Calculated properties

K2Po (space group No. 225) by HSE06 hybrid DFT -> calculated band gap 2.4 eV
Tl2Mg3Te4 (space group Ibam) by HSE06 hybrid DFT -> calculated band gap 2.1 eV
LiYCoH5 (space group No. 129) by r2SCAN meta-GGA -> calculated band gap 0.6 eV
KSbF6 (space group I4/m) by PBE0 -> calculated band gap 8.9 eV
MgTi4Pd4Al (space group No. 123) by r2SCAN meta-GGA -> calculated band gap 0.0 eV
TlAuSe3 (space group C2/c) by HSE06 hybrid DFT -> calculated band gap 1.3 eV
Zr2O (space group Pnnm) by r2SCAN meta-GGA -> calculated band gap 0.0 eV
GeBrCl (space group No. 31) by HSE06 hybrid DFT -> calculated band gap 2.6 eV
LuFe4Si2 (space group No. 136) by r2SCAN meta-GGA -> calculated band gap 0.0 eV
CsZn2AlTe4 (space group No. 21) by HSE06 hybrid DFT -> calculated band gap 1.8 eV
Ca2Y2Te5 (space group No. 164) by HSE06 hybrid DFT -> calculated band gap 1.8 eV
TlAgS (space group No. 63) by r2SCAN meta-GGA -> calculated band gap 1.1 eV
Nb7C (space group No. 139) by r2SCAN+rVV10 -> calculated band gap 0.0 eV
Fe2AlTe4 (space group No. 227) by r2SCAN meta-GGA -> calculated band gap 0.0 eV
Tl2AgGaF6 (space group No. 146) by HSE06 hybrid DFT -> calculated band gap 4.4 eV
Mg9S8F2 (space group No. 115) by DFT (PBE) -> calculated band gap 3.0 eV
Ga2SeS2 (space group No. 44) by DD-RSH-CAM with spin-orbit coupling -> calculated band gap 2.1 eV
ZrFe4P2 (space group No. 136) by HSE06 hybrid DFT -> calculated band gap 0.0 eV
K3GaF6 (space group No. 225) by TASK -> calculated band gap 9.8 eV
RbPaSe3 (space group R-3m) by HSE06 hybrid DFT -> calculated band gap 1.4 eV
NaLiCuSb (space group No. 216) by HSE06 hybrid DFT -> calculated band gap 1.1 eV
La2TeF4 (space group No. 166) by r2SCAN+U -> calculated band gap 2.4 eV
Rb2CuAuCl6 (space group I4/mmm) by HSE06 hybrid DFT -> calculated band gap 0.6 eV
KPd3Pb5 (space group No. 191) by r2SCAN meta-GGA -> calculated band gap 0.0 eV